DFT results

| crystal | space group | system | theory | remark | principal component of A(¹⁷⁷Hf) with the smallest absolute value [MHz] | intermediate-magnitude principal value of the ¹⁷⁷Hf hyperfine tensor [MHz] | ¹⁷⁷Hf A-tensor eigenvalue of largest magnitude [MHz] |
|---|---|---|---|---|---|---|---|
| HfO2 | Pca21 | Sc on Hf's site next to a vacancy of O, charge +2, spin 1/2, on the O site with 3 Hf at a mean 2.10 Å, about C1 symmetry, nucleus: Hf with 7 O at 2.09 to 2.20 Å, 2.15 Å from the atom with the most spin | hybrid DFT (HSE06) | the electron may be partly the host's own; the isotropic part lacks core polarization | -18.8 | -19.2 | -21.4 |